Computed values

| Formula | Symmetry | Case | Method | Remark | ²⁹Si a_iso [MHz] | Axial component b of the ²⁹Si hyperfine tensor (A∥ = a + 2b) [MHz] |
|---|---|---|---|---|---|---|
| diamond cubic elemental silicon | Fd-3m | substitutional Cu, charge -2, spin 1/2, about Cs symmetry, nucleus: Si with 4 Si at 2.36 to 2.37 Å, 3.94 Å from the atom with the most spin, mean of 2 alike | r²SCAN on HSE06 geometries | the isotropic part lacks core polarization | -24.2 | -3.58 |